InTiPd2 (#225) was studied in revPBE, where its spin contribution to the Ti magnetic moment equals 0.00 μ_B.
Within revPBE+D3, Ti2LiO4 spinel is found to have a spin contribution to the Ti magnetic moment of 0.00 μ_B.
TiBr2 (P-3m1) was studied in AM05 (remark: it relaxed far from the starting structure), where its spin contribution to the Ti magnetic moment equals 0.00 μ_B.
Within SCAN, L10 RhTi is found to have a spin contribution to the Ti magnetic moment of 0.00 μ_B.
Within r2SCAN-L, B2 FeTi is found to have a spin contribution to the Ti magnetic moment of 0.00 μ_B and a spin contribution to the Fe magnetic moment of 0.00 μ_B.
As measured, YTiO3 (Pnma) has an ordered moment of 0.77 μB (powder, for Ti, low temperature, neutron diffraction). perovskite YTiO3 (Pnma) was studied in MS2, where its spin contribution to the Ti magnetic moment equals 0.65 μ_B.
Mn2Ti (#194) was studied in optB86b-vdW, where its spin contribution to the Ti magnetic moment equals 0.00 μ_B and its spin contribution to the Mn magnetic moment equals 0.00 μ_B.
Within DFT-PBEsol, corundum-type Ti2O3 is found to have a spin contribution to the Ti magnetic moment of 0.00 μ_B.
TiAu2 (I4/mmm) was studied in BLYP, where its spin contribution to the Ti magnetic moment equals 0.55 μ_B.
A15 IrTi3 was studied in AM05, where its spin contribution to the Ti magnetic moment equals 0.00 μ_B.
Within BLYP, eta-carbide-type Ni2Ti4O is found to have a spin contribution to the Ti magnetic moment of 0.15 μ_B and a spin contribution to the Ni magnetic moment of 0.08 μ_B.
hexagonal Ti5Si3 was studied in PBE0, where its spin contribution to the Ti magnetic moment equals 0.00 μ_B.
gamma AlTi was studied in r2SCAN+D4, where its spin contribution to the Ti magnetic moment equals 0.32 μ_B.
Within B3LYP, half-Heusler CoTiSb (#216) is found to have a spin contribution to the Ti magnetic moment of 0.00 μ_B and a spin contribution to the Co magnetic moment of 0.00 μ_B.
Within vdW-DF3-opt2, TiOBr (#59) is found to have a spin contribution to the Ti magnetic moment of 0.00 μ_B.